Simulation summary

We ran HSE06 with spin–orbit coupling on p-type carriers in CuAlOSe in P4/nmm, tetragonal and found that its highest power factor over relaxation time (300 K) is 25 ×10¹⁰ W/(m K² s), its highest power factor over relaxation time (600 K) is 61 ×10¹⁰ W/(m K² s) and its highest power factor over relaxation time (900 K) is 81 ×10¹⁰ W/(m K² s).
We ran HSE06 with spin–orbit coupling on p-type carriers in LaSb3O9 in Cmcm, orthorhombic and found that its highest power factor over relaxation time (300 K) is 9.2 ×10¹⁰ W/(m K² s), its highest power factor over relaxation time (600 K) is 16 ×10¹⁰ W/(m K² s) and its highest power factor over relaxation time (900 K) is 21 ×10¹⁰ W/(m K² s).
We ran r²SCAN with spin–orbit coupling on p-type carriers in BiCdS2Br in C2/m, monoclinic and found that its highest power factor over relaxation time (300 K) is 18 ×10¹⁰ W/(m K² s), its highest power factor over relaxation time (600 K) is 37 ×10¹⁰ W/(m K² s) and its highest power factor over relaxation time (900 K) is 50 ×10¹⁰ W/(m K² s).
We ran HSE06 on p-type carriers in PrP5 in P2_1/m, monoclinic and found that its highest power factor over relaxation time (300 K) is 5.7 ×10¹⁰ W/(m K² s), its highest power factor over relaxation time (600 K) is 18 ×10¹⁰ W/(m K² s) and its highest power factor over relaxation time (900 K) is 31 ×10¹⁰ W/(m K² s).